Calculated properties

At the transition-state theory on HSE06-D3(BJ)//r2SCAN+rVV10 (no better than guessing on published processes) level, the initial uptake of B2H6 with no inhibitor on Ge(100)-(2×1):H with one H per dimer atom versus amorphous SiO$_{2}$ with 4.1 OH nm⁻² (partial pressure of the precursor: 10 Pa) (remark: r2SCAN+rVV10 missed its lab check on sticking probabilities; first steps on ideal surfaces, not a film's selectivity; one patch of a glass that a learned potential made; the slab has a lower form; this approach missed its lab check on selectivity; uptake on H-terminated Ge is rough) shows a log10 of the uptake rate on H-terminated Ge over that on SiO2 (400 °C) of -2.7, a log10 of the uptake rate on H-terminated Ge over that on SiO2 (500 °C) of -2.2 and a log10 of the uptake rate on H-terminated Ge over that on SiO2 (600 °C) of -1.9.